{"compound": "β-phase Ga2O3(010) surface after hydroxylation, with areal densities of 5.8 nm⁻² for terminal OH and 5.8 nm⁻² for bridging OH", "system": "reaction O-H* + Ga(iPr)3 → O-Ga(iPr)2* + C3H8 (first ligand exchange), A = 1.37 nm² per surface cell", "method": "r2SCAN+rVV10", "Bader charge of the reacting O atom at the transition state [e]": -1.30, "Bader charge of the reacting H atom at the transition state [e]": 0.44, "Bader charge of the reacting Ga atom at the transition state [e]": 1.39, "Bader charge of the reacting C atom at the transition state [e]": -0.36}
{"compound": "added argon atom in amorphous Ru50Ta50", "system": "avg. over cells, site of lowest energy", "method": "r2SCAN meta-GGA", "remark": "a most stable site has a host atom moved to another place, and a lower one may have been missed; a learned potential made the glass", "first-neighbour distance of Ar [Å]": 2.49, "coordination of Ar": 6}
{"compound": "amorphous In-Ga mixed oxide with a molar In-to-Ga ratio of 2:1", "system": "O atom (neighbours Ga at 1.82 Å (which has 4 O), Ga at 1.94 Å (5 O), In at 2.16 Å (6 O)), quenched sample no. 5, free of defects", "method": "HSE06 ΔSCF on r2SCAN geometries", "remark": "not checked against measurements; a learned potential made the glass", "XPS chemical shift ΔE_b of the O 1s level relative to its mean in the defect-free film [eV]": -0.31}
{"compound": "4H-silicon carbide", "system": "hydrogen in an interstitial position neighboring a carbon monovacancy, quasi-cubic (k) C site, total magnetic moment 1 μB for q = +2 and 0 μB for q = +1, metastable configuration for q = +2", "method": "DD-r2SCAN", "remark": "one charge is never the lowest (negative U); such barriers missed their lab check, and real ones can be far lower", "Marcus activation energy for electron capture by the defect in charge state +2 [eV]": 0.94, "classical barrier to hole trapping by the defect in charge state +1, from configuration-coordinate curves [eV]": 0.00, "non-radiative hole-capture barrier by Marcus theory, starting from charge state +1 [eV]": 0.00}
{"compound": "the reaction Al(C2H5)2(dmap)* → Al(C2H5)2* + dmap* on Al/Cu-terminated θ-CuAl2(101)", "system": "dmap: 1-dimethylamino-2-propoxide", "method": "harmonic transition-state theory on RPBE//rev-vdW-DF2", "base-10 logarithm of the forward reaction rate constant in s⁻¹ at 200 °C": 4.4, "base-10 logarithm of the forward reaction rate constant in s⁻¹ at 300 °C": 5.8, "base-10 logarithm of the forward reaction rate constant in s⁻¹ at 400 °C": 6.8, "lg(k_rev/s⁻¹) at 300 °C, site-normalised, unit coverages": 5.1, "log10 of the reactive sticking probability at 300 °C": -13.6}
{"compound": "O vacancy in amorphous In2O3 (in cells of 150 atoms)", "system": "n = 16 electron-trap sites, E_F = E_CBM", "method": "HSE06 hybrid DFT", "remark": "a learned potential made the glass; not checked against measurements", "proportion of sites with a stable charge of +2 [%]": 100}
{"compound": "bond scission step BH2N(C(CH3)(NCH(CH3)2))(CH(CH3)2)(a) → BHN(C(CH3)(NCH(CH3)2))(CH(CH3)2)(a) + H(a) on the Cu(111) facet", "method": "harmonic transition-state theory on rev-vdW-DF2", "remark": "this method missed its lab check on barriers", "log10 of the reactive sticking probability at 300 °C": -2.3}
{"compound": "reactant complex of the gas-phase oxidative addition CuCp + H2O → CuHCp(OH)", "system": "multiplicity = 1", "method": "r2SCAN-D4//ωB97X-D3(BJ)", "remark": "not checked against measurements", "enthalpy relative to the separated reactants at 298 K [kJ mol⁻¹]": -94.5}